Compound	Space group	Case	Method	Remark	Result
Fe4Co5	I4/mmm	-	PET-OMat-S (machine-learned potential)	-	average volume per atom 11.4 Å3/atom
Ta5W2CN6	P3m1	O substituting for N (site 3 of 6), 16.7% O	HSEsol	-	DOS within ~0.4 eV of EF 0.220 states/eV per atom
Ba3Hf2MnO9	P-3m1	neutral Ba vacancy (site 2 of 2), 30-atom cell	hybrid DFT (HSE06)	doubtful: the moment doesn't fit the electron count, so bands are partly filled on this k-mesh	calculated widest DOS gap near the Fermi level EF 2.615 eV; calculated ε(lowest unoccupied) − ε(highest occupied) 0.000 eV; cell spin magnetic moment 5 Bohr magnetons; largest atomic spin magnetic moment 2.904 Bohr magnetons
monoclinic FeCr2Se4(0 1 0) surface	C2/m, monoclinic	7.2-Å-thick slab	DFT (PBEsol)	-	work function 4.82 eV